First-principles data

Compound; Space group; Case; Theory; Result
zinc-blende GeSi; F-43m; temperature: 300, mass of: Si, mass: 33.0; Boltzmann equation in r²SCAN+rVV10, with Si's mass set to 33; "κl,avg (300 K, BTE, r2SCAN, mass of one element modified) 117.81 W m-1 K-1; maximum directional κL at 300 K from the r2SCAN phonon Boltzmann transport equation with one element's mass modified 117.81 W m-1 K-1; minimum over directions of the lattice thermal conductivity κl at 300 K from r2SCAN Boltzmann transport with mass substitution on one element 117.81 W m-1 K-1; lattice thermal conductivity anisotropy κ_max/κ_min at 300 K with one element's mass changed (BTE, r2SCAN) 1.00; isotopically pure average lattice thermal conductivity at 300 K (r2SCAN, BTE, one element's mass changed) 157.80 W m-1 K-1; mean fractional linewidth ⟨Γ/ω⟩ at T = 300 K from the phonon BTE (r2SCAN, one element assigned a different mass) 0.20 %"
hexagonal HfBeGe; P63/mmc; -; r²SCAN+rVV10; "current spin polarisation (positive for majority spin) 0.00 %; root mean square Fermi velocity 6.23 10⁵ m/s; ωp,min over all directions 2.64 eV; resistivity–mean free path product 45.5 10⁻¹⁶ Ω m²; ρλ figure of merit along the optimum axis 45.1 10⁻¹⁶ Ω m²; resistivity × electron MFP, worst axis 45.7 10⁻¹⁶ Ω m²"
monoclinic NiV2O6; P21/c; -; r²SCAN+U; total magnetic moment per atom 0.00 μB per atom
tetragonal Mg2Be4CO4; I4/mmm; -; r2SCAN meta-GGA; "shear modulus 115 GPa; modulus of elasticity 270 GPa"
BaAgCuSiTe4; P31; temperature: 300; HSE06 hybrid DFT; "largest principal value of the lattice thermal conductivity tensor at 300 K (HSE06, phonon BTE) 0.58 W m-1 K-1; directionally averaged lattice thermal conductivity κL of the isotopically pure crystal at 300 K from the HSE06 phonon BTE 0.57 W m-1 K-1; four-phonon scattering rate normalized to the total rate for heat-carrying phonons at 300 K (BTE at the HSE06 level) 11.3 %; phonon mean free path at 50% cumulative lattice thermal conductivity at 300 K (BTE, HSE06) 32.5 nm; phonon thermal conductivity along a at 300 K from the BTE with HSE06 force constants 0.58 W m-1 K-1; BTE-calculated LTC along the b axis at 300 K using HSE06 0.58 W m-1 K-1"
pyrite-type PtN2; -; -; HSE06 hybrid DFT; calculated bandgap 2.46 eV
tetragonal LaSnS (111) surface; P4/nmm; -; r²SCAN+rVV10; work function φ 3.28 eV
cubic Ni6SbO8; Fm-3m; -; r2SCAN meta-GGA; formation energy -1.10 eV/atom